First-principles data

VNbTaO6 (P42nm), no spin by AM05 => average DOS within approximately ±0.4 eV of the Fermi level 0.503 states/eV per atom